Task: estimate the r²SCAN result for SrIr2PdGa4 (R-3m).
Answer: bare conduction-electron plasma energy E_p 4.66 eV, minimum unscreened plasma energy over polarizations 1.97 eV, lowest plasmon energy 14.53 eV, −ε′/ε″ (633 nm) 0.48, absorptance averaged over the solar spectrum in the opaque limit 41 % and luminous transmittance of a 10 nm thick film 32 %

Task: estimate the r²SCAN result for BaMgPtAg (R3m).
Answer: bare conduction-electron plasma energy E_p 3.93 eV, minimum unscreened plasma energy over polarizations 2.77 eV, lowest plasmon energy 6.17 eV, −ε′/ε″ (633 nm) 0.58, absorptance averaged over the solar spectrum in the opaque limit 43 % and luminous transmittance of a 10 nm thick film 46 %

Q: What does r²SCAN give for PdInTe (F-43m)?
A: The bare conduction-electron plasma energy E_p is 4.67 eV, the lowest plasmon energy is 1.06 eV, the above-plasmon transparency window width is 0.00 eV, the absorptance averaged over the solar spectrum in the opaque limit is 52 %, the luminous transmittance of a 10 nm thick film is 17 % and the average interband ε₂ between 800 and 2500 nm is 2.2.

Task: estimate the r²SCAN result for Ba3AuAl4 (Pmmn).
Answer: bare conduction-electron plasma energy E_p 2.11 eV, minimum unscreened plasma energy over polarizations 0.75 eV, lowest plasmon energy 10.18 eV, absorptance averaged over the solar spectrum in the opaque limit 48 %, luminous transmittance of a 10 nm thick film 30 % and width of the photon-energy range with hyperbolic dispersion 0.00 eV

Q: What does r²SCAN give for NbPd12In3 (P4/mmm)?
A: The bare conduction-electron plasma energy E_p is 3.38 eV, the minimum unscreened plasma energy over polarizations is 2.16 eV, the −ε′/ε″ (633 nm) is 0.31, the absorptance averaged over the solar spectrum in the opaque limit is 37 %, the luminous transmittance of a 10 nm thick film is 17 % and the width of the photon-energy range with hyperbolic dispersion is 0.00 eV.

Q: What does r²SCAN give for YRu2Ge2 (I4/mmm)?
A: The bare conduction-electron plasma energy E_p is 4.32 eV, the minimum unscreened plasma energy over polarizations is 3.77 eV, the lowest plasmon energy is 17.81 eV, the absorptance averaged over the solar spectrum in the opaque limit is 50 %, the luminous transmittance of a 10 nm thick film is 30 % and the width of the photon-energy range with hyperbolic dispersion is 0.00 eV.

Q: What does r²SCAN give for Ba2RhSn6 (P-3m1)?
A: The bare conduction-electron plasma energy E_p is 3.20 eV, the minimum unscreened plasma energy over polarizations is 3.13 eV, the lowest plasmon energy is 12.09 eV, the −ε′/ε″ (633 nm) is 0.08, the absorptance averaged over the solar spectrum in the opaque limit is 40 % and the luminous transmittance of a 10 nm thick film is 24 %.

Q: What does r²SCAN give for CaCu2Ge2 (I4/mmm)?
A: The bare conduction-electron plasma energy E_p is 5.99 eV, the minimum unscreened plasma energy over polarizations is 5.47 eV, the lowest plasmon energy is 15.23 eV, the absorptance averaged over the solar spectrum in the opaque limit is 43 %, the luminous transmittance of a 10 nm thick film is 42 % and the width of the photon-energy range with hyperbolic dispersion is 0.00 eV.

Task: estimate the r²SCAN result for LaRhGa (Pnma).
Answer: bare conduction-electron plasma energy E_p 2.87 eV, minimum unscreened plasma energy over polarizations 2.66 eV, lowest plasmon energy 12.55 eV, absorptance averaged over the solar spectrum in the opaque limit 46 %, luminous transmittance of a 10 nm thick film 21 % and width of the photon-energy range with hyperbolic dispersion 0.00 eV

Q: What does r²SCAN give for TiAl (I4_1/amd)?
A: The bare conduction-electron plasma energy E_p is 2.95 eV, the minimum unscreened plasma energy over polarizations is 2.86 eV, the lowest plasmon energy is 16.56 eV, the absorptance averaged over the solar spectrum in the opaque limit is 43 %, the luminous transmittance of a 10 nm thick film is 21 % and the width of the photon-energy range with hyperbolic dispersion is 0.00 eV.

Q: What does r²SCAN give for LaMgAl (P6_3/mmc)?
A: The bare conduction-electron plasma energy E_p is 2.49 eV, the minimum unscreened plasma energy over polarizations is 2.37 eV, the lowest plasmon energy is 3.60 eV, the above-plasmon transparency window width is 0.00 eV, the absorptance averaged over the solar spectrum in the opaque limit is 42 % and the luminous transmittance of a 10 nm thick film is 15 %.

Task: estimate the r²SCAN result for YAg2SnSe4 (P2/m).
Answer: bare conduction-electron plasma energy E_p 3.16 eV, minimum unscreened plasma energy over polarizations 2.58 eV, lowest plasmon energy 14.78 eV, threshold photon energy ħω_ib for interband absorption 0.68 eV, absorptance averaged over the solar spectrum in the opaque limit 67 % and luminous transmittance of a 10 nm thick film 56 %

Q: What does r²SCAN give for La2ScIr4Si3 (P-4m2)?
A: The bare conduction-electron plasma energy E_p is 3.44 eV, the minimum unscreened plasma energy over polarizations is 3.08 eV, the lowest plasmon energy is 15.99 eV, the absorptance averaged over the solar spectrum in the opaque limit is 52 %, the luminous transmittance of a 10 nm thick film is 30 % and the width of the photon-energy range with hyperbolic dispersion is 0.00 eV.

Q: What does r²SCAN give for ScGa6 (P4/nbm)?
A: The bare conduction-electron plasma energy E_p is 4.67 eV, the minimum unscreened plasma energy over polarizations is 3.39 eV, the lowest plasmon energy is 14.17 eV, the −ε′/ε″ (633 nm) is 0.10, the absorptance averaged over the solar spectrum in the opaque limit is 33 % and the luminous transmittance of a 10 nm thick film is 11 %.

Task: estimate the r²SCAN result for ordered BaTa0.5Nb0.5O3 (Fm-3m).
Answer: bare conduction-electron plasma energy E_p 4.26 eV, minimum unscreened plasma energy over polarizations 4.02 eV, lowest plasmon energy 2.10 eV, above-plasmon transparency window width 0.30 eV, −ε′/ε″ (633 nm) 0.82 and absorptance averaged over the solar spectrum in the opaque limit 44 %

Q: What does r²SCAN give for Ti3PdZn2 (P4mm)?
A: The bare conduction-electron plasma energy E_p is 2.60 eV, the minimum unscreened plasma energy over polarizations is 0.96 eV, the lowest plasmon energy is 14.26 eV, the absorptance averaged over the solar spectrum in the opaque limit is 44 %, the luminous transmittance of a 10 nm thick film is 19 % and the width of the photon-energy range with hyperbolic dispersion is 0.00 eV.

Task: estimate the r²SCAN result for La2Cu2Ga3 (Cmcm).
Answer: bare conduction-electron plasma energy E_p 2.71 eV, minimum unscreened plasma energy over polarizations 2.54 eV, lowest plasmon energy 12.99 eV, −ε′/ε″ (633 nm) 0.04, absorptance averaged over the solar spectrum in the opaque limit 44 % and luminous transmittance of a 10 nm thick film 25 %

Task: estimate the r²SCAN result for SrSnS2F (P4/nmm).
Answer: bare conduction-electron plasma energy E_p 3.53 eV, minimum unscreened plasma energy over polarizations 0.08 eV, lowest plasmon energy 1.45 eV, threshold photon energy ħω_ib for interband absorption 1.52 eV, above-plasmon transparency window width 0.06 eV and absorptance averaged over the solar spectrum in the opaque limit 65 %

Task: estimate the r²SCAN result for Y2PdGe (Amm2).
Answer: bare conduction-electron plasma energy E_p 2.84 eV, minimum unscreened plasma energy over polarizations 1.48 eV, lowest plasmon energy 13.67 eV, absorptance averaged over the solar spectrum in the opaque limit 48 %, luminous transmittance of a 10 nm thick film 28 % and width of the photon-energy range with hyperbolic dispersion 0.11 eV

Q: What does r²SCAN give for YIrGa4 (Pmma)?
A: The bare conduction-electron plasma energy E_p is 2.93 eV, the minimum unscreened plasma energy over polarizations is 2.82 eV, the lowest plasmon energy is 14.86 eV, the absorptance averaged over the solar spectrum in the opaque limit is 44 %, the luminous transmittance of a 10 nm thick film is 15 % and the width of the photon-energy range with hyperbolic dispersion is 0.00 eV.

Q: What does r²SCAN give for Pd8Bi2As (C2/m)?
A: The bare conduction-electron plasma energy E_p is 4.07 eV, the minimum unscreened plasma energy over polarizations is 3.14 eV, the −ε′/ε″ (633 nm) is 0.23, the absorptance averaged over the solar spectrum in the opaque limit is 39 %, the luminous transmittance of a 10 nm thick film is 25 % and the width of the photon-energy range with hyperbolic dispersion is 0.00 eV.

Task: estimate the r²SCAN result for ScNi2Cu3 (P6/mmm).
Answer: bare conduction-electron plasma energy E_p 4.69 eV, minimum unscreened plasma energy over polarizations 4.46 eV, −ε′/ε″ (633 nm) 0.13, absorptance averaged over the solar spectrum in the opaque limit 34 %, luminous transmittance of a 10 nm thick film 24 % and width of the photon-energy range with hyperbolic dispersion 0.00 eV

Task: estimate the r²SCAN result for YScZn2 (Fm-3m).
Answer: bare conduction-electron plasma energy E_p 4.20 eV, lowest plasmon energy 4.89 eV, above-plasmon transparency window width 0.00 eV, −ε′/ε″ (633 nm) 0.09, absorptance averaged over the solar spectrum in the opaque limit 48 % and luminous transmittance of a 10 nm thick film 33 %

Q: What does r²SCAN give for Mg3Ag2 (I4/mmm)?
A: The bare conduction-electron plasma energy E_p is 7.78 eV, the lowest plasmon energy is 9.11 eV, the −ε′/ε″ (633 nm) is 0.94, the absorptance averaged over the solar spectrum in the opaque limit is 21 %, the luminous transmittance of a 10 nm thick film is 20 % and the width of the photon-energy range with hyperbolic dispersion is 0.00 eV.